- MgW2O6 in Pmn2_1, Sr_Mg defect, 1 out of 4: WC D(E) averaged from about 0.4 eV below to about 0.4 eV above EF 0.277 states/eV per atom